When Pb3Hg3SeTeS4 in Cm, #8 is calculated with DFT-r2SCAN, the ρ is 7.283 g/cm3, the average nearest-neighbor distance ⟨d$_{NN}$⟩ is 2.655 Å, the lattice parameter along the a axis is 15.36 Å, the cell parameter along the b axis is 4.291 Å, the c is 11.10 Å and the conventional unit cell angle β is 103.8 degrees.

We ran DFT-r2SCAN on the (1 0 1) face of tetragonal Ti$_{4}$VGe$_{3}$ in No. 140 (thickness t = 8.8 Å) and found that its surface energy σ is 1.99 J/m2.